According to r2SCAN, BClF4Ra (Pmn21, No. 31) has a Cl-site V_zz of 1.19 ×10²¹ V/m², a Cl quadrupolar asymmetry parameter η_Q of 0.13, an absolute value of the nuclear quadrupole coupling constant of chlorine of 2.36 MHz and a highest nuclear quadrupole resonance frequency of chlorine of 1.18 MHz.